With r2SCAN+rVV10, we obtain for the reaction Si-OH + H2 → Si-H + H2O of one molecule with one Si-OH bond in amorphous SiO2 (OH/Si = 1/6, modeled as Si36O75H6) (at one 1.62 Å bond picked as typical, with the attacked Si bonded to 4 O, and the leaving O to 1 H and 1 Si at an angle of 116° to the bond) (remark: this method missed its lab check on reaction energies; the glass is a bond-switching model) a G(products) − G(reactants) at 25 °C with the by-product in the gas phase and each gas at 1 bar of 1.25 eV, a G(products) − G(reactants) at 400 °C with the by-product in the gas phase and each gas at 1 bar of 1.15 eV and a G(products) − G(reactants) at 900 °C with the by-product in the gas phase and each gas at 1 bar of 1.07 eV.
With r²SCAN, we obtain for Al substituting for Ti in amorphous TiSi (mean over sites) (remark: not checked against measurements; a learned potential made the glass; some hops end in hardly any well; sites were chosen for an easy hop of the host's atom) an E_m (hop into adjacent Ti vacancy) of 0.22 eV.